{"compound": "Cu2GaAlO4", "space_group": "P-3m1, no. 164", "system": "ε = +1% along [11-20], all other strain components zero", "method": "DFT (LDA)", "effective mass of electrons [m₀]": 0.54}
{"compound": "SiGeO4", "space_group": "F-43m", "method": "WC", "computed VBM–CBM gap [eV]": 4.34}
{"compound": "Os2Fe3C", "space_group": "P41212, no. 92", "method": "DFT-PBE", "net spin moment [μ_B/atom]": 0.00}
{"compound": "InCu3O2", "space_group": "R-3m, no. 166", "method": "DFT-PBEsol", "V/N [Å³/atom]": 15.2}